Simulation summary

gaseous Ti(OH)⁻, anion of: hydroxotitanium | ωB97M-V//ωB97X-D3(BJ) | spin multiplicity of the ground state 3
ordered Ge0.25Si0.75 (space group P-4m2, No. 115), Pd substituting for Ge, ordered alloy | r²SCAN with HSE06 band edges (remark: less sure for a partly filled d or f shell; this method missed its lab check) | (0/+) level relative to the valence band maximum 0.24 eV | (0/+) level's depth below the conduction band minimum 0.68 eV
amorphous SiO2 with a surface OH density of 4.1 nm⁻², band of the symmetric C-H stretch of CH3 bonded to O (2 modes per cell) at the reacting site after the step O-H* + Si(nPr)(OMe)3 → O-Si(nPr)(OMe)2* + MeOH, lateral cell size 1.5 nm² | rev-vdW-DF2 (remark: such values missed their lab check in r2SCAN+rVV10; one small patch, and a learned potential made the glass; the product may have lower forms) | intensity-weighted centroid of the harmonic frequencies 2931 1/cm
InGaZnO4 (amorphous, low density, 4.75 g/cm³), O atom (neighbours Ga at 1.88 Å (which has 4 O), In at 2.07 Å (5 O), Ga at 2.14 Å (5 O), In at 2.42 Å (4 O); 3.25 Å from the defect) at an O vacancy (charge +1; the missing O was bonded to 1 In, 1 Ga and 1 Zn; nearest metals Zn at 1.9 Å, In at 2.1 Å, Ga at 2.1 Å, Ga at 3.1 Å and Zn at 3.7 Å) | r²SCAN (remark: not checked against measurements; a learned potential made the glass; this form is never the stable one in HSE06) | contact hyperfine parameter for O-17 -40.2 MHz | oxygen-17 principal hyperfine parameter A of smallest magnitude -32.5 MHz | ¹⁷O hyperfine tensor eigenvalue of second-largest magnitude -32.7 MHz | principal value of A(¹⁷O) with the largest magnitude -55.5 MHz
thermal ALD of CuAl2 on Al-terminated θ-CuAl2(001) from Cu(P(CH3)3)(acac), then AlH(CH3)2, doses: 10 Pa for 2 s then 100 Pa for 10 s, with 5 s purges, acac: acetylacetonate | a mean-field microkinetic model on r²SCAN+rVV10//rev-vdW-DF2 (worse than guessing on published processes) (remark: this model missed its lab check; the precursor already loosens a ligand as it lands; the model has no sink for the precursor's carbon, so any that stays limits growth; saturation is unsure, as dense layers rebuild the surface; the cycles deposit an excess of the co-reactant's metal, off the film's composition, with solid Al2O3 favoured; the co-reactant alone keeps depositing its own metal) | net growth per cycle (GPC) of Al at 100 °C 38 atoms/nm² | net growth per cycle (GPC) of Cu at 100 °C 1.7 atoms/nm² | net growth per cycle (GPC) of Al at 300 °C 120000 atoms/nm² | net growth per cycle (GPC) of Cu at 300 °C 1.1 atoms/nm² | net growth per cycle (GPC) of Al at 400 °C 920000 atoms/nm² | net growth per cycle (GPC) of Cu at 400 °C 0.27 atoms/nm²
transition state (TS) of TiCl4(g) + cyclo[CH2SiH2CH2SiH2](g) → Ti(CH2SiH2CH2SiH2Cl)Cl3(g), singlet path; second reactant: a molecular model of a carbosilane ring of two Si; surface modeled: a low-k organosilicate | ωB97X-D3(BJ) (remark: another of the model's groups binds in the highest saddle, which may lie too low) | r(Ti–Cl) for the bond being broken 2.44 Å | Mayer bond order of the breaking Ti–Cl bond 0.66 | r(Si–C) for the bond being broken 2.24 Å | Mayer bond order of the breaking Si–C bond 0.49 | Ti-C distance (forming bond) 2.17 Å | Ti–C Mayer bond order (forming bond) 0.76
Nb-doped ZnO (P63mc, 2.08% of Zn sites substituted, 8.8×10²⁰ cm⁻³), periodic array of neutral dopants, at the undoped r2SCAN lattice, site symmetry m, no spin-orbit coupling | LAK on r²SCAN geometries (remark: the same calculation in HSE06 missed its lab check; another form is close in energy, and other methods may prefer it) | m*_opt ∥ c (undoped host, rigid bands, same n) 0.508 m₀ | optical effective mass for E ⊥ c (pure host, rigid bands, equal electron count) 0.526 m₀
gas-phase reaction Zn(nPr)2 → ZnH(nPr) + propene | CCSD(T)//PBE0-D3(BJ) (remark: not checked against measurements) | single-step barrier height in enthalpy at 298 K 177.8 kJ/mol
Si(001)-2×1:H with one Sn substituent at the partner site of the first atom's dimer, reaction H* + H* → H2(g) (recombinative desorption) at neighbouring atoms of two dimers in one row (Si-H and Si-H), 2.36 nm² slab cell | transition-state theory on RPBE//r²SCAN+rVV10 (remark: r2SCAN+rVV10 missed its lab check on barriers) | log10 of the rate coefficient for crossing the barrier, in s⁻¹, at 400 °C -1.6 | log10 of the rate coefficient for crossing the barrier, in s⁻¹, at 600 °C 2.0 | log10 of the rate coefficient for crossing the barrier, in s⁻¹, at 800 °C 4.3 | log10 of the rate coefficient for crossing the barrier, in s⁻¹, at 1000 °C 5.9
wurtzite GaN with Sc on 41.7% of the cation sites, with the dopants filling whole columns along c, stress-free, Ga28Sc20N48 cell, uniform polarization reversal through the layered hexagonal structure | r²SCAN+rVV10 | VTS per cation 23.77 Å3 | transition-state c/a ratio 1.297 | calculated VBM–CBM gap (at the transition state) 1.95 eV
Au (gold) (space group Fm-3m, No. 225), stretched along [100], otherwise unconstrained | r²SCAN (remark: past the first instability in r2SCAN) | ΔV/V0 at 10% tensile strain 1.9 % | ΔV/V0 at 12.5% tensile strain 2.8 % | ΔV/V0 at 15% tensile strain 3.8 % | ΔV/V0 at 17.5% tensile strain 5.0 % | ΔV/V0 at 20% tensile strain 6.3 % | ΔV/V0 at 22.5% tensile strain 7.7 %
interstitial H in a stack of amorphous HfO2 between TiN(111) electrodes with 5.2 more O per nm², 0.9 Å from the electrode's outer plane at interface 1, 8.6×10¹³ per cm² | HSE06 (remark: one site in one model; run without spin) | Bader electron transfer from the defect to the electrode -0.28 | Bader charge of the H atom -0.66 e